Calculated properties

Within r2SCAN+rVV10 with HSE06 band edges, O on S's site in HfS3 [Cmcm] (site 4c at 0 0.72 0.25) is found to have a transition level above valence band (0/-2) of 1.73 eV and a transition level below conduction band (0/-2) of 0.06 eV.

a Sr2SnS4(1 0 0) slab [Ama2] (terminated by half a plane of Sr, with S beneath, from the bulk band edges) was studied in HSE06, where its ionization energy equals 5.62 eV.

Within HSE06, Ba on Hf's site next to W on Hf's site in monoclinic HfO2 [P21/c] is found to have a transition level above valence band (+1/0) of 1.02 eV, a transition level below conduction band (+1/0) of 4.66 eV, a transition level above valence band (0/-1) of 3.42 eV, a transition level below conduction band (0/-1) of 2.27 eV, a transition level above valence band (-1/-2) of 4.04 eV and a transition level below conduction band (-1/-2) of 1.65 eV.

C substituting for Sb (C_Sb) in InAlSb2 [P-4m2] was studied in HSE06, where its transition level above valence band (0/-1) equals 0.03 eV and its transition level below conduction band (0/-1) equals 1.23 eV.

Be substituting for B (Be_B) in CsNa8B21O36 [I-4] (multiplicity 2, Wyckoff letter c, fractional position 0, 0.5, 0.25) was studied in r2SCAN with HSE06 band edges (remark: further charges may be stable), where its unpaired electrons (charge 0) equals 1 and its unpaired electrons (charge -1) equals 0.00.

Within r2SCAN+rVV10, a small electron polaron in InSiTe3 [P-31m] (remark: no self-trapped carrier was found) is found to have a trapping energy of 0.00 eV.

Antisite Sc on the Al sublattice (Sc_Al) in ScAlO3 perovskite [Pnma] was studied in r2SCAN with HSE06 band edges, where its transition level above valence band (0/-1) equals 5.90 eV, its transition level below conduction band (0/-1) equals 0.67 eV, its transition level above valence band (-1/-2) equals 6.25 eV and its transition level below conduction band (-1/-2) equals 0.33 eV.

The (110) surface of NiCoCr4S8 [F-43m] (ending in half a plane of S over half a plane of Cr, half a plane of S and NiCoCr2S4) was studied in r2SCAN, where its work function equals 5.42 eV.

A H interstitial (H_i) in MgCd3Te4 [Amm2] (at the defect's most favorable μ limit) was studied in r2SCAN+rVV10 with HSE06 band edges, where its formation energy with Fermi level in mid gap equals 2.05 eV.

Within r2SCAN, a half-Heusler MgPtSb(1 0 0) slab (terminated by half a plane of Pt, with MgSb beneath) is found to have a surface energy of 1.13 J/m2.

a MgRu2O6(0001) slab [P321] (terminated by 6 O (out of 9 O), with Mg2Ru3 beneath) was studied in r2SCAN, where its work function equals 6.79 eV.

Antisite S on the Bi sublattice (S_Bi) in Bi2In4S9 [P-3c1] (at the defect's most favorable μ limit) was studied in r2SCAN with HSE06 band edges, where its formation energy with Fermi level at valence band top (charge +1) equals 0.98 eV, its formation energy with Fermi level at valence band top (charge 0) equals 1.65 eV, its formation energy with Fermi level at valence band top (charge -1) equals 2.37 eV, its formation energy with Fermi level at valence band top (charge -2) equals 3.83 eV and its formation energy with Fermi level at valence band top (charge -3) equals 5.07 eV.